Calculated properties

harmonic transition-state theory on rev-vdW-DF2 gives the reaction MoO(NH3)Cl3* → MoO(HCl)(NH2)Cl2* on Mo/N-terminated β-Mo2N(001) (remark: this method missed its lab check on barriers) a log10(k1/s⁻¹), forward step, T = 200 °C of -0.5, a log10(k1/s⁻¹), forward step, T = 300 °C of 1.7, a log10(k1/s⁻¹), forward step, T = 400 °C of 3.3 and a log10(k_rev/s⁻¹) at 300 °C of 9.7.
harmonic transition-state theory on rev-vdW-DF2 predicts that BHBr* → BH* + Br* on Mo(321) (remark: this method missed its lab check on barriers) has a log10(k1/s⁻¹), forward step, T = 200 °C of 11.5, a log10(k1/s⁻¹), forward step, T = 300 °C of 11.6, a log10(k1/s⁻¹), forward step, T = 400 °C of 11.8 and a log10 of the reverse rate coefficient in s⁻¹ per surface site at 300 °C, for unit coverages of the reacting species of -2.8.
harmonic transition-state theory on rev-vdW-DF2 predicts that the reaction SiH2(CH3)2* → SiH2CH3* + CH3* on Cu(111) (remark: this method missed its lab check on barriers; only an estimate, as no saddle converged) has a log10(k1/s⁻¹), forward step, T = 200 °C of 2.1, a log10(k1/s⁻¹), forward step, T = 300 °C of 4.0, a log10(k1/s⁻¹), forward step, T = 400 °C of 5.3, a log10 of the reverse rate coefficient in s⁻¹ per surface site at 300 °C, for unit coverages of the reacting species of 8.4 and a log10 γ at 300 °C, γ = reaction probability per gas-surface collision of -7.7.
harmonic transition-state theory on RPBE//rev-vdW-DF2 gives the reaction HCOO* → HCO* + O* on Rh(111) a log10(k1/s⁻¹), forward step, T = 200 °C of -1.9, a log10(k1/s⁻¹), forward step, T = 300 °C of 0.6, a log10(k1/s⁻¹), forward step, T = 400 °C of 2.4 and a log10 of the reverse rate coefficient in s⁻¹ per surface site at 300 °C, for unit coverages of the reacting species of 4.9.
harmonic transition-state theory on optB88-vdW//rev-vdW-DF2 gives the reaction C2H6* → C2H5* + H* on Co/Si-terminated CoSi2(110) (remark: the same calculation in rev-vdW-DF2 missed its lab check on barriers) a log10(k1/s⁻¹), forward step, T = 200 °C of 1.9, a log10(k1/s⁻¹), forward step, T = 300 °C of 3.5, a log10(k1/s⁻¹), forward step, T = 400 °C of 4.7, a log10 of the reverse rate coefficient in s⁻¹ per surface site at 300 °C, for unit coverages of the reacting species of 5.2 and a log10 γ at 300 °C, γ = reaction probability per gas-surface collision of -8.0.
harmonic transition-state theory on RPBE//rev-vdW-DF2 predicts that the reaction HN(CH3)2* → N(CH3)2* + H* on Al/Co-terminated CoAl(110) has a log10(k1/s⁻¹), forward step, T = 200 °C of 2.6, a log10(k1/s⁻¹), forward step, T = 300 °C of 4.5, a log10(k1/s⁻¹), forward step, T = 400 °C of 5.8, a log10 of the reverse rate coefficient in s⁻¹ per surface site at 300 °C, for unit coverages of the reacting species of 2.6 and a log10 γ at 300 °C, γ = reaction probability per gas-surface collision of -11.2.
harmonic transition-state theory on r2SCAN+rVV10//rev-vdW-DF2 gives the reaction PhEt* + O* → cyclo[C(CHCH3)CHCHCHCHCH]* + OH* on Ru(10-11) (PhEt: ethylbenzene) (remark: the same calculation in rev-vdW-DF2 missed its lab check on barriers) a common logarithm of the rate constant of the forward reaction in s⁻¹ per site, at 200 °C and unit coverages of 0.2, a common logarithm of the rate constant of the forward reaction in s⁻¹ per site, at 300 °C and unit coverages of 2.5, a common logarithm of the rate constant of the forward reaction in s⁻¹ per site, at 400 °C and unit coverages of 4.1 and a log10 of the reverse rate coefficient in s⁻¹ per surface site at 300 °C, for unit coverages of the reacting species of 1.7.
harmonic transition-state theory on optB88-vdW//rev-vdW-DF2 gives C2H2* → 2 CH* on Al-terminated Al3Ti(110) (remark: the same calculation in rev-vdW-DF2 missed its lab check on barriers) a log10(k1/s⁻¹), forward step, T = 200 °C of 6.4, a log10(k1/s⁻¹), forward step, T = 300 °C of 7.6, a log10(k1/s⁻¹), forward step, T = 400 °C of 8.5, a log10 of the reverse rate coefficient in s⁻¹ per surface site at 300 °C, for unit coverages of the reacting species of 8.1 and a log10 γ at 300 °C, γ = reaction probability per gas-surface collision of 0.0.
harmonic transition-state theory on r2SCAN+rVV10//rev-vdW-DF2 predicts that the fragmentation of surface-bound Si3H8 into SiH3SiH2 and SiH3 adsorbates on NiSi(010) (Ni and Si in the terminating layer, unit cell edges b < a < c) (remark: the same calculation in rev-vdW-DF2 missed its lab check on barriers; an adsorbate has partly split) has a log10(k1/s⁻¹), forward step, T = 200 °C of 6.6, a log10(k1/s⁻¹), forward step, T = 300 °C of 7.5 and a log10(k1/s⁻¹), forward step, T = 400 °C of 8.1.
harmonic transition-state theory on RPBE//rev-vdW-DF2 gives the reaction CH3O* → HCHO* + H* on Ir(211) a log10(k1/s⁻¹), forward step, T = 200 °C of 9.3, a log10(k1/s⁻¹), forward step, T = 300 °C of 9.9, a log10(k1/s⁻¹), forward step, T = 400 °C of 10.3 and a log10 of the reverse rate coefficient in s⁻¹ per surface site at 300 °C, for unit coverages of the reacting species of 5.1.
harmonic transition-state theory on optB88-vdW//rev-vdW-DF2 predicts that the reaction AlH2(Cp)* → AlH2* + (Cp)* on Al-terminated γ-TiAl(110) (remark: the same calculation in rev-vdW-DF2 missed its lab check on barriers; a bond is so stretched that an adsorbate may be little more than its pieces) has a log10(k1/s⁻¹), forward step, T = 200 °C of 5.3, a log10(k1/s⁻¹), forward step, T = 300 °C of 6.6 and a log10(k1/s⁻¹), forward step, T = 400 °C of 7.5.
harmonic transition-state theory on optB88-vdW//rev-vdW-DF2 predicts that the reaction SiBr2I* → SiBr2* + I* on Si-terminated tetragonal MoSi2(112) (remark: the same calculation in rev-vdW-DF2 missed its lab check on barriers; the saddle is mainly another motion than the bond's breaking) has a log10(k1/s⁻¹), forward step, T = 200 °C of 10.4, a log10(k1/s⁻¹), forward step, T = 300 °C of 10.7, a log10(k1/s⁻¹), forward step, T = 400 °C of 10.9 and a log10 of the reverse rate coefficient in s⁻¹ per surface site at 300 °C, for unit coverages of the reacting species of 7.4.